CoLa6Pd2 (space group #14)
functional: r2SCAN meta-GGA
volume magnetization μ0M: 0.046 T
spin polarisation P(EF): -11 %